LDA run on intermetallic Ti3In [Fm-3m], neutral interstitial N atom, 32-atom supercell, Ti-rich conditions (remark: doubtful: it includes the strain energy of another functional's geometry) finished: E_f = -3.92 eV
HSE06 run on intermetallic Pt2NiCu9 [Cmmm], neutral missing Cu atom (site 3 of 4), 24-atom supercell, referenced to the pure elements (remark: doubtful: it includes the strain energy of another functional's geometry) finished: E_f = 1.36 eV
r²SCAN run on intermetallic Ca3Ag8Ga [Cm], neutral missing Ag atom (site 2 of 4), 36-atom supercell, referenced to the pure elements finished: E_f = 0.96 eV
r²SCAN run on scandium hafnium indium carbide Sc2HfInC [P4/mmm], neutral In on the Sc site, 30-atom supercell, referenced to the pure elements finished: E_f = 2.56 eV
r²SCAN run on intermetallic V2Cr3 [I4/mmm], neutral missing Cr atom (14-fold site), 25-atom supercell, V-rich conditions finished: E_f = 3.37 eV
r²SCAN run on Al5PSb4 [Imm2], neutral Sb-on-Al antisite (next to 2 P and 2 Sb), 70-atom cell, from the pure elements finished: E_f = 1.54 eV
vdW-DF run on ScNi2Au [P4/mmm], neutral Sc vacancy, 32-atom cell, from the pure elements (remark: doubtful: it includes the strain energy of another functional's geometry) finished: E_f = 2.71 eV
PET-OMat-S (machine-learned potential) run on intermetallic IrPt [P4/nmm], neutral missing Pt atom, 32-atom supercell, Pt-rich conditions finished: E_f = 1.21 eV